DFT results

At the r2SCAN+rVV10 level, a monolayer of GeS isostructural with SnS (at +2% strain along the zigzag axis with the other axis held, uniform polarization reversal at fixed lattice, at the transition state) (remark: not checked against measurements) shows a shortest Ge–S bond length for 5-coordinate Ge of 2.33 Å and a largest Ge–S interatomic distance for Ge with 5 neighbours of 3.41 Å.